{"compound": "surface-hydroxylated m-HfO2(-111) (2.3 OH_t and 2.3 OH_br per nm²)", "system": "surface Hf atom (bonded to 6 O, and to O of the adsorbate; 1.6 Å below the adsorbate-free surface's top heavy atom) beside the adsorbed product of the step O-H* + O-AlMe(OiPr)* → (O)2Al(OiPr)* + CH4 (earlier: AlMe2(OiPr) monomer binds at O-H and loses Me as CH4), surface coverage 0.76 nm⁻²", "method": "PBEsol ΔSCF on r2SCAN+rVV10 geometries", "remark": "its lab check passed, but had no case like this; the product may have lower forms; less sure for a transition metal in a compound", "Hf 4f7/2 binding energy shift relative to the substrate peak [eV]": 0.23}